With WC, we obtain for trigonal Hf<sub>5</sub>NbN<sub>6</sub> (P-3m1) a theoretical E<sub>gap</sub> of 0.00 eV. Calculations on rhombohedral ordered CdS<sub>0.5</sub>Se<sub>0.5</sub> (R3m) with HSE06 yield a theoretical E<sub>gap</sub> of 1.71 eV.